Computed values

strontium cadmium antimonide (SrCd2Sb2) (space group P-3m1, trigonal) was studied in vdW-DF3-opt2, where its formation energy equals -0.5 eV/atom.